Computed values

At the r2SCAN+SOC level, Hf₃C₂N (101̄0) (space group #164) (5.6 Å thick film) shows a density of states within about 0.2 eV of the Fermi level of 0.559 states/eV per atom.
At the r²SCAN level, Zn_{Co} (site 2 of 3) in Ti₆Co₅Cu (space group #71) (site fraction 1/10) shows a substitution energy of 0.65 eV.
According to PET-MAD-S 1.6 (machine-learned potential), Cuᵢ⁰ in ordered Sr₀.₅Ca₀.₅PbTe₂ (space group #10) (32-atom cell, μ_i = μ_i(pure element)) has a defect formation energy of 1.36 eV.
According to r2SCAN+D4, a neutral H interstitial in Ca3Cu2Zn2P4 (space group P-3m1) (44-atom cell, from the pure elements) (remark: doubtful: it includes the strain energy of another functional's geometry) has a defect formation energy of 0.55 eV.
At the GGA-PBEsol level, W_{Mo} (next to 4 Mo, 1 Ta and 3 Ti) in Ti₃TaMo₈ (space group #71) (site fraction 1/24) shows a substitution energy of 0.13 eV.
At the r²SCAN level, ordered In₀.₂Al₀.₈As₀.₆Sb₀.₄ (010) (space group #44) (6.3 Å thick film) shows an ionization energy of 5.07 eV.
According to GGA-PBEsol, Mg₃Au₂Ag₂ (0001) (space group #166) (13.4 Å thick film) (remark: doubtful) has a density of states within about 0.2 eV of the Fermi level of 0.274 states/eV per atom.
At the r²SCAN level, V_{O}⁰ (site 3 of 8) in ordered Hf₀.₅Ti₀.₅SiO₄ (space group #8) (supercell of 36 atoms) (remark: doubtful: the result may have an error that comes from the set-up or the analysis) shows a mean outward shift of the defect site's first shell of neighbours of 0.191 Å.